Calculated properties

We ran LDA on YScBi₂O₈ in P2, #3 (remark: doubtful: it includes the strain energy of another functional's geometry) and found that its energy of mixing from YBiO4 and ScBiO4 in the P2/c structure is 31.77 meV/atom.